Calculated properties

We ran LAK on r2SCAN geometries on a Ga atom (bonded to 4 O at 1.80 to 1.92 Å) in amorphous InGaZnO4 (defect-free, quenched sample 2) (remark: such values missed their lab check; a learned potential made the glass) and found that its C_Q(⁷¹Ga) is 20.9 MHz.